Task: estimate the r2SCAN+rVV10 with HSE06 band edges result for a tellurium self-interstitial (Te_i) in rhombohedral bismuth telluride [R-3m].
Answer: unpaired electron number in the q = +4 state 0.00, unpaired electron number in the q = +2 state 0.00, unpaired electron number in the q = +1 state 1 and unpaired electron number in the q = 0 state 0.00

Q: What does r2SCAN with HSE06 band edges give for antimony at the tin position (Sb_Sn) in KSnPS4 [P2_1/c]?
A: The unpaired electron number in the q = +1 state is 0.00, the unpaired electron number in the q = 0 state is 1 and the unpaired electron number in the q = -1 state is 0.00.

Q: What does r2SCAN with HSE06 band edges give for a sulfur-on-indium antisite defect (S_In) in tetragonal silver indium sulfide?
A: The unpaired electron number in the q = +1 state is 0.00, the unpaired electron number in the q = 0 state is 1 and the unpaired electron number in the q = -1 state is 0.00.

Q: What does r2SCAN with HSE06 band edges give for N on O's site in delafossite AgInO2 [R-3m] (remark: further charges may be stable)?
A: The unpaired electron number in the q = 0 state is 1 and the unpaired electron number in the q = -1 state is 0.00.

Q: What does r2SCAN with HSE06 band edges give for zirconium at the bismuth position (Zr_Bi) in pentabismuth heptaoxide nitrate [P2_1/c] (site 4e at 0.35 0.69 0.91) (remark: further charges may be stable)?
A: The unpaired electron number in the q = +1 state is 0.00 and the unpaired electron number in the q = 0 state is 1.

Task: estimate the r2SCAN with HSE06 band edges result for europium at the hafnium position (Eu_Hf) in hafnium disulfide [Fd-3m] (remark: further charges may be stable).
Answer: unpaired electron number in the q = 0 state 5, unpaired electron number in the q = -1 state 6 and unpaired electron number in the q = -2 state 7

Q: What does r2SCAN+rVV10 with HSE06 band edges give for Mn on Mg's site in La2MgZnTe5 [Cmc21]?
A: The unpaired electron number in the q = 0 state is 5.

Task: estimate the r2SCAN with HSE06 band edges result for magnesium at the scandium position (Mg_Sc) in orthorhombic lanthanum scandate [Pnma].
Answer: unpaired electron number in the q = +1 state 0.00, unpaired electron number in the q = 0 state 1 and unpaired electron number in the q = -1 state 0.00

Q: What does r2SCAN with HSE06 band edges give for Co on Al's site in Al3BC3 [P63cm] (site 6c at 0.35 0 0.89)?
A: The unpaired electron number in the q = -1 state is 3 and the unpaired electron number in the q = -2 state is 2.

Q: What does r2SCAN+rVV10 with HSE06 band edges give for cobalt at the cadmium position (Co_Cd) in Ag2CdSiSe3S [Cm] (remark: further charges may be stable)?
A: The unpaired electron number in the q = 0 state is 3 and the unpaired electron number in the q = -1 state is 2.

Task: estimate the r2SCAN with HSE06 band edges result for Mg on Ga's site in BaGa2Ge2O8 [P21/c] (site 4e at 0.43 0.08 0.73) (remark: further charges may be stable).
Answer: unpaired electron number in the q = 0 state 1 and unpaired electron number in the q = -1 state 0.00

Task: estimate the r2SCAN with HSE06 band edges result for fluorine at the oxygen position (F_O) in scheelite-type strontium tungstate.
Answer: unpaired electron number in the q = +1 state 0.00, unpaired electron number in the q = 0 state 1 and unpaired electron number in the q = -1 state 0.00

Q: What does r2SCAN with HSE06 band edges give for a hafnium monovacancy (V_Hf) in hafnium oxysulfide [P2_13] (remark: further charges may be stable)?
A: The unpaired electron number in the q = +2 state is 0.00, the unpaired electron number in the q = 0 state is 0.00, the unpaired electron number in the q = -3 state is 1 and the unpaired electron number in the q = -4 state is 0.00.

Task: estimate the r2SCAN with HSE06 band edges result for tantalum at the zirconium position (Ta_Zr) in Zr(PO4)F [C2/c].
Answer: unpaired electron number in the q = +1 state 0.00, unpaired electron number in the q = 0 state 1 and unpaired electron number in the q = -1 state 2

Task: estimate the r2SCAN+rVV10 with HSE06 band edges result for an oxygen monovacancy (V_O) in palladium iodate [Pbca] (site 8c at 0.18 -0.01 0.45).
Answer: unpaired electron number in the q = 0 state 0.00 and unpaired electron number in the q = -1 state 1

Task: estimate the r2SCAN with HSE06 band edges result for nitrogen at the sulfur position (N_S) in ordered MgSe0.8S0.2 [Immm] (remark: further charges may be stable).
Answer: unpaired electron number in the q = 0 state 1 and unpaired electron number in the q = -1 state 0.00

Task: estimate the r2SCAN+rVV10 with HSE06 band edges result for O vacancy in C10H12CdN4O4 [P-1] (site 2i at 0.13 0.29 0.89).
Answer: unpaired electron number in the q = +2 state 0.00, unpaired electron number in the q = 0 state 0.00 and unpaired electron number in the q = -1 state 1

Q: What does r2SCAN+rVV10 with HSE06 band edges give for germanium at the phosphorus position (Ge_P) in BaP4Te2 [Pnma] (site 4c at 0.38 0.25 0.12)?
A: The unpaired electron number in the q = +1 state is 0.00, the unpaired electron number in the q = 0 state is 1 and the unpaired electron number in the q = -1 state is 0.00.

Task: estimate the r2SCAN with HSE06 band edges result for aluminum at the silicon position (Al_Si) in δ′-strontium metasilicate (site 4e at 0.16 0.09 0.41).
Answer: unpaired electron number in the q = +1 state 0.00, unpaired electron number in the q = 0 state 1 and unpaired electron number in the q = -1 state 0.00

Task: estimate the r2SCAN with HSE06 band edges result for N on O's site in Ge3O4 [P42/mbc] (site 8h at 0.1 0.62 0) (remark: further charges may be stable).
Answer: unpaired electron number in the q = 0 state 1 and unpaired electron number in the q = -1 state 0.00

Q: What does r2SCAN with HSE06 band edges give for a silver-on-rhodium antisite defect (Ag_Rh) in delafossite AgRhO2 [R-3m]?
A: The unpaired electron number in the q = +1 state is 1, the unpaired electron number in the q = 0 state is 2, the unpaired electron number in the q = -1 state is 1 and the unpaired electron number in the q = -2 state is 0.00.

Task: estimate the r2SCAN with HSE06 band edges result for interstitial copper (Cu_i) in α-strontium cyanamide [Pnma].
Answer: unpaired electron number in the q = +2 state 1, unpaired electron number in the q = +1 state 0.00, unpaired electron number in the q = 0 state 1 and unpaired electron number in the q = -1 state 0.00

Q: What does r2SCAN with HSE06 band edges give for a phosphorus-on-gallium antisite defect (P_Ga) in ordered Ga0.875Al0.125P [F-43m] (site 4a at 0 0 0)?
A: The unpaired electron number in the q = +2 state is 0.00, the unpaired electron number in the q = +1 state is 1, the unpaired electron number in the q = 0 state is 0.00 and the unpaired electron number in the q = -1 state is 1.

Task: estimate the r2SCAN with HSE06 band edges result for vanadium at the zinc position in indium gallium zinc oxide [R3m] (remark: further charges may be stable).
Answer: unpaired electron number in the q = +3 state 0.00, unpaired electron number in the q = +2 state 1 and unpaired electron number in the q = +1 state 2

Task: estimate the r2SCAN with HSE06 band edges result for a calcium-on-platinum antisite defect (Ca_Pt) in Ca2Pt3O8 [R-3m] (remark: further charges may be stable).
Answer: unpaired electron number in the q = -1 state 1 and unpaired electron number in the q = -2 state 0.00

Q: What does r2SCAN with HSE06 band edges give for zinc at the lithium position (Zn_Li) in Li2PdO2 [Immm] (remark: further charges may be stable)?
A: The unpaired electron number in the q = +1 state is 0.00 and the unpaired electron number in the q = 0 state is 1.

Task: estimate the r2SCAN with HSE06 band edges result for tungsten at the silicon position (W_Si) in sinoite (disilicon dinitride oxide).
Answer: unpaired electron number in the q = +2 state 0.00, unpaired electron number in the q = +1 state 1, unpaired electron number in the q = 0 state 2, unpaired electron number in the q = -1 state 1, unpaired electron number in the q = -2 state 0.00 and unpaired electron number in the q = -3 state 1

Task: estimate the r2SCAN with HSE06 band edges result for Al on Sn's site in Ruddlesden-Popper Sr2SnO4 [I4/mmm] (remark: further charges may be stable).
Answer: unpaired electron number in the q = 0 state 1 and unpaired electron number in the q = -1 state 0.00

Q: What does r2SCAN+rVV10 with HSE06 band edges give for europium at the bismuth position (Eu_Bi) in tetradymite-type Bi2Te2Se [R-3m] (remark: further charges may be stable)?
A: The unpaired electron number in the q = 0 state is 6 and the unpaired electron number in the q = -1 state is 7.

Q: What does r2SCAN with HSE06 band edges give for B vacancy in YB3O6 [Ibam] (site 4b at 0.5 0 0.25) (remark: further charges may be stable)?
A: The unpaired electron number in the q = +2 state is 1, the unpaired electron number in the q = +1 state is 0.00, the unpaired electron number in the q = 0 state is 1, the unpaired electron number in the q = -2 state is 1 and the unpaired electron number in the q = -3 state is 0.00.

Q: What does r2SCAN with HSE06 band edges give for sulfur at the phosphorus position (S_P) in ZnSnP14 [Pnma] (site 8d at 0.14 0.05 0.12)?
A: The unpaired electron number in the q = +1 state is 0.00, the unpaired electron number in the q = 0 state is 1 and the unpaired electron number in the q = -1 state is 0.00.

Q: What does r2SCAN+rVV10 with HSE06 band edges give for Sn vacancy in K3Na2SnP3 [Cmce] (remark: further charges may be stable)?
A: The unpaired electron number in the q = +2 state is 0.00, the unpaired electron number in the q = +1 state is 1 and the unpaired electron number in the q = 0 state is 0.00.